Simulation summary

Calculations on anatase TiO2 with 1 Ca for Ti and 1 O vacancy in 8 formula units (lowest arrangement found, stress-free, space group Cm, the ideal anatase cell's axes a ≤ b) with PBEsol on r²SCAN+rVV10 geometries (remark: not checked against measurements; the anatase cell is probably only metastable) yield an average oxygen Born charge along a of -3.09 e, an avg. O Born effective charge (BEC, bb component) of -2.63 e and a mean oxygen Born dynamical charge along c of -2.74 e.
Calculations on a surface Cl atom (bonded to Al; level with the surface's top heavy atom; one of 7 alike) of chlorinated α-Al2O3(0001), with 5.1 terminal Cl and 5.1 bridging OH per nm² with r²SCAN ΔSCF on r²SCAN+rVV10 geometries (remark: its lab check passed, but had no case like this) yield a Cl 2p3/2 XPS binding energy on the vacuum scale with single-line experimental calibration of 205.65 eV.
With r2SCAN, we obtain for interstitial O₂ in amorphous In-Zn-O (In:Zn = 1:2) (charge -1, as a superoxide ion, with O bonded to Zn at 2.17 Å, In at 2.24 Å, and O bonded to Zn at 2.16 Å, In at 2.30 Å) (remark: a learned potential made the glass) a d(O–O) of 1.308 angstrom, a highest defect-mode frequency in the harmonic, fixed-host approximation of 1202 1/cm and a mean Bader charge on those oxygen atoms of -0.40 e.
Calculations on rutile-type TiO₂ ((001) film strained 25% of the way to the lattice of RhO2, space group P42/mnm, the ideal rutile cell's axes a ≤ b) with LDA (remark: not checked against measurements) yield a lattice parameter a of 4.521 angstrom, a lattice constant b of 4.521 angstrom, a c of 2.933 angstrom and a formula unit volume Vfu of 29.97 Å3.
Calculations on interstitial C near the interface of SiO₂ with the ±c faces of 4H-SiC (0.9 Å into the amorphous SiO2 from interface 1, the Si face, (0001), of 4H-SiC against SiO2, bonded to 1 C + 1 O + 1 Si at charge +2, bonded to 1 C + 2 Si at charge -2) with TASK (remark: one site in one model; the defect moves or rebonds away from this site; the same calculation in HSE06 missed its lab check) yield an effective Hubbard correlation energy U of the defect at charge +1 of 1.34 eV, an effective Hubbard correlation energy U of the defect at charge 0 of 1.12 eV and an effective Hubbard correlation energy U of the defect at charge -1 of 0.68 eV.
With DD-RSH-CAM, we obtain for W_Al in aluminum arsenide a zero-phonon line for hole capture in charge state 0 of 1.39 eV, a reorganization energy for hole capture by the q = 0 defect of 0.23 eV, an average phonon energy for hole capture in charge state 0 of 34 meV, a lower-bound Huang-Rhys factor for capture of a hole by the defect with charge 0 of 6.6, a classical barrier for nonradiative hole capture in charge state 0 of 1.49 eV and a luminescence band maximum for radiative capture of a hole by the defect with charge 0 of 1.16 eV.
Calculations on CO2 adsorbed on Mo(110) precovered with 10.7 CO per nm² (1.12 nm² cell) with rev-vdW-DF2 yield an O-C bond length of the adsorbed species of 1.17 angstrom.
Calculations on a regular O atom near the interface of amorphous Al2O3 on β-Ga2O3(-201) (5.0 Å into the amorphous Al2O3 from interface 1, total charge +1, reaction: O-H → H on another O, sought towards the channel's middle) with HISS (remark: one path at one site in one model; the products have a lower arrangement; not checked against measurements) yield an energy of the transition state relative to the final state of 0.63 eV and a reaction energy of 0.36 eV.
Calculations on TiI4 adsorbed on methylated a-SiO₂ slab modeling SiOCH, bearing 2.8 Si-CH₃ groups and 1.4 OH groups per nm² (1.45 nm² cell, gas at 10 Pa) with transition-state theory on optB88-vdW//r²SCAN+rVV10 (remark: not checked against measurements; one patch of a glass that a learned potential made; the slab may have a lower form) yield a log10 θeq of the intact molecule at 250 °C, neglecting reactions of -6.8.
With ωB97M-V//ωB97X-D3(BJ), we obtain for the gas-phase dissociation AlMe(hfac)⁻ → Al(hfac)⁻ + CH3 (hfac: hexafluoroacetylacetonato) (remark: not checked against measurements; a ground state's spin is unsure) a ΔE_diss(0 K) of 2.21 eV.
With RPBE//rev-vdW-DF2, we obtain for cyclo[CH(SiH)CHCHCHCH]* → cyclo[CH(Si)CHCHCHCH]* + H* on Si-terminated C54-TiSi₂(111) (remark: not checked against measurements) a reaction energy with each species adsorbed separately of 0.31 eV.
Calculations on hexagonal gallium nitride in P6₃mc (wurtzite structure, under a constant hydrostatic pressure of 8 GPa, in shear on (0001) along [1-100], other stresses relaxed, stress and strain counted from the hydrostatic state) with r2SCAN yield an ε⊥ (normal to the slip plane) at shear strain γ = 1.4% of 0.0 %, an ε⊥ (normal to the slip plane) at shear strain γ = 3.5% of 0.0 %, an ε⊥ (normal to the slip plane) at shear strain γ = 7% of 0.1 %, an ε⊥ (normal to the slip plane) at shear strain γ = 10.5% of 0.2 %, an ε⊥ (normal to the slip plane) at shear strain γ = 14% of 0.3 % and an ε⊥ (normal to the slip plane) at shear strain γ = 17.5% of 0.4 %.
Calculations on the etch step CCl4(g) → CCl3 (on 1 Ru) + Cl (on 1 Ru), where the CCl3 is held only through its Cl, with no bond from its C to the surface (CCl4 breaking its C-Cl bond) on pristine RuAl(110) surface (1.00 nm² cell) with RPBE//r²SCAN+rVV10 (remark: not checked against measurements; its electronic state is in doubt; r2SCAN+rVV10's magnetism here may be an artefact) yield an energy of adsorption before the reaction step (negative if bound) of -0.19 eV.
Calculations on the etch step (*Ge)(*GeH)(*Si)Si(OH) + HF(g) + HF(g) → (*Ge)(*Si)SiF(OH) + *GeH2 + HF(g) (HF breaking the Si-Ge dimer bond, with a second HF as the proton's relay) on Si₀.₅Ge₀.₅(100) surface with OH on the Si atom and H on the Ge atom of every dimer, on alternating sides of the dimer row (at the Si that starts bonded to O at 1.66, Si at 2.36, Ge at 2.40 and Ge at 2.46 Å, whose 2.46 Å bond breaks, 1.22 nm² cell) with r²SCAN+rVV10 (remark: not checked against measurements; one random arrangement of the alloy) yield a pre-reaction coadsorption energy of the two molecules (negative values indicate binding) of -1.23 eV, a ΔE (separated reactants → separated products) of -1.47 eV, a net energy change from separated reactants to separated products at the best site located of -1.55 eV, a reaction energy from separated reactants to adsorbed products of -1.98 eV and an energy required to desorb the volatile reaction product of 0.52 eV.
With transition-state theory on optB88-vdW//r²SCAN+rVV10, we obtain for butanethiol adsorbed on θ-TaN(0001), with a full layer of NH in the places of the next N (0.89 nm² cell) (remark: not checked against measurements; a structure isn't fully relaxed; its electronic state is in doubt) a kB T² d ln k_des/dT for molecular desorption at 250 °C of 0.58 eV, a log10(k_des/s⁻¹) for molecular desorption at 150 °C of 10.3, a log10(k_des/s⁻¹) for molecular desorption at 250 °C of 11.6, a log10(k_des/s⁻¹) for molecular desorption at 350 °C of 12.5 and a log10(k_des/s⁻¹) for molecular desorption at 450 °C of 13.1.
With rev-vdW-DF2, we obtain for solid-phase TiCl₄ (molecular crystal, space group P21/c, 4 formula units per primitive cell) a mean Ti-Cl bond length of 2.180 angstrom, a shortest nonbonded Cl...Cl distance between molecules of 3.69 angstrom and an intermolecular d_min(Ti···Cl) of 3.96 angstrom.
With ωB97X-D3(BJ), we obtain for the gas-phase oxidative addition Ru(acac)2(CO) + NH3 → RuH(acac)2(NH2)(CO) (acac: acetylacetonate) a singlet TS entropy relative to isolated reactants (T = 298 K, p = 1 bar) of -142.3 J/(mol K) and a ΔZPVE from the separated reactants to the singlet TS of -2.7 kJ mol⁻¹.
With B2GP-PLYP-D3(BJ)//ωB97X-D3(BJ), we obtain for gas-phase Si(OH)₂ fragmentation yielding Si(OH) and OH (remark: not checked against measurements) a 0 K bond dissociation energy of 5.32 eV.
With PBEsol, we obtain for tetragonal (P42/nmc) Hf₀.₅Zr₀.₅O₂ doped with Ge on 3.12% of the cation sites, plus uncompensated vacancies on 1.56% of the O sites (stress-free, one quasi-random Zr16Hf15GeO63 cell) (remark: not checked against measurements) a pseudocubic lattice parameter, shortest axis of 5.057 angstrom, an intermediate edge length of the pseudocubic cell of 5.058 angstrom and a longest pseudocubic lattice constant of 5.171 angstrom.
Calculations on the gas-phase dissociation ZnEt(SMe) → ZnEt + SMe with r²SCAN-D4//ωB97X-D3(BJ) (remark: not checked against measurements) yield a 0 K bond dissociation energy of 3.23 eV.
Calculations on the gas-phase reaction Sc(vinyl)Cl2 → ScCl2 + vinyl with a collision-limit estimate on ωB97M-V//PBE0-D3(BJ) (remark: not checked against measurements) yield a log₁₀ of the upper-bound high-pressure-limit rate coefficient in s⁻¹ at 200 °C of -18.5, a log₁₀ of the upper-bound high-pressure-limit rate coefficient in s⁻¹ at 300 °C of -12.1 and a log₁₀ of the upper-bound high-pressure-limit rate coefficient in s⁻¹ at 400 °C of -7.5.
Calculations on orthorhombic ScPdZn in Cmcm (r2SCAN structure, axes a < c < b) with PBEsol yield a ballistic-limit conductance per cross-sectional area, current crossing the (001) plane of 0.595 ×10¹⁵ S/m², a ballistic-limit conductance per cross-sectional area, current crossing the (100) plane of 0.674 ×10¹⁵ S/m², a ballistic-limit conductance per cross-sectional area, current crossing the (010) plane of 0.553 ×10¹⁵ S/m², a ballistic-limit conductance per cross-sectional area, current crossing the (110) plane of 0.666 ×10¹⁵ S/m², a ballistic-limit conductance per cross-sectional area, current crossing the (101) plane of 0.615 ×10¹⁵ S/m² and a ballistic-limit conductance per cross-sectional area, current crossing the (011) plane of 0.565 ×10¹⁵ S/m².
Calculations on the conversion of adsorbed CH₃C(O)CHCCHCH and adsorbed oxygen into adsorbed CH₃C(O)CHCCHC and adsorbed OH on Ir(111) with harmonic transition-state theory on RPBE//rev-vdW-DF2 yield a log₁₀(k1/s⁻¹), forward step, per site with θ = 1 for each adsorbed reactant, T = 200 °C of 0.4, a log₁₀(k1/s⁻¹), forward step, per site with θ = 1 for each adsorbed reactant, T = 300 °C of 2.7, a log₁₀(k1/s⁻¹), forward step, per site with θ = 1 for each adsorbed reactant, T = 400 °C of 4.3 and a log10 of the reverse rate constant in s⁻¹ at 300 °C, per site at unit coverages of 5.0.
With HSE06, we obtain for V_O in zircon-type hafnium silicate (in its lowest form at each charge) (remark: not checked against measurements) a defect relaxation volume for q = 0 of -3.3 Å3, a slope of the defect formation energy versus biaxial strain in the (001) plane (tensile positive) for charge state 0 of 47 meV/%, a lowest slope of formation energy vs. tensile strain among defect orientations, uniaxial stress along [100], charge 0 of 17 meV/% and a strain derivative of the defect formation energy for uniaxial stress along [100] (tensile strain positive), charge state 0, maximum over defect orientations of 28 meV/%.